DFT results

When FeCo5 (P-62m, hexagonal) is calculated with N12, the average DOS within approximately ±0.4 eV of the Fermi level is 1.365 states/eV per atom, the spin polarisation in the vicinity of the Fermi level is -29.58 % and the maximum site-projected spin moment is 2.325 Bohr magnetons.